Computed values

monoclinic Cr3WMo2N6 (space group Cm, #8), uniaxial [010] strain of -3%, laterally clamped / GGA-PBEsol / ⟨dNN⟩ 2.023 Å / minimum first-shell distance around Mo 2.028 Å / longest Mo bond length in the first coordination shell 2.158 Å